With DD-PBE0 on HSE06 geometries, we obtain for a complex of Sn at a substitutional site and interstitial C in Si (charge -1, spin 1/2, about Cs symmetry, nucleus: Si with 1 C at 1.76 Å and 2 Si at 2.29 Å, with the most spin) (remark: probably depends on the cell's size) a N↑ − N↓ in the atom's Voronoi cell of 0.280 electrons.